Computed values

amorphous InGaZnO₄, O atom (bonded to 2 In and 2 Zn; 2.70 Å from the defect) at an O vacancy (charge 0; the missing O was bonded to 3 In and 1 Zn; nearest metals In at 1.7 Å, Zn at 1.7 Å, In at 2.3 Å, In at 2.6 Å and Ga at 3.6 Å); r2SCAN (remark: not checked against measurements; a learned potential made the glass; with the core hole its sign may differ); initial-state O 1s core-level binding energy shift relative to the O average in the defect-free film: 0.59 eV; initial-state O 1s core-level binding energy shift relative to the same atom in the defect-free structure: 0.30 eV